Calculations on TaBSe in #166 with HSE06+D3(BJ) yield a DOS within ~0.2 eV of EF of 0.128 states/eV per atom. Calculations on a thin film exposing the (110) face of YAu2In (~7 Å thick, outermost Au replaced by Hg) with hybrid DFT (HSE06) yield a work function of 4.25 eV. With MACE-MPA-0 (machine-learned potential), we obtain for Ga replacing Al (Ga_{Al}) in V2Ir3Al in #123 (1/4 substitution) a substitutional energy of 0.94 eV. Calculations on Ni substituting for Ir in YIrAl4Si2 in P4/mmm (1 in 4) with DFT (r2SCAN) yield a substitutional energy of 1.40 eV.